DFT results

r²SCAN gives lead monoxide (No. 19) a mean Bader charge (Pb) of 1.24 e and a mean Bader charge (O) of -1.24 e.
r²SCAN predicts that Ba<sub>4</sub>SrGaAl<sub>5</sub> (No. 187) has a volume of 31.4 Å³ per atom.
r²SCAN gives BiCu<sub>2</sub>O<sub>4</sub> (No. 70) a density of 7.61 g/cm³.
r²SCAN gives ZrRhZn (No. 189) a wavelength (dip in reflectance) of 640 nm and a reflectance (dip in reflectance) of 47 %.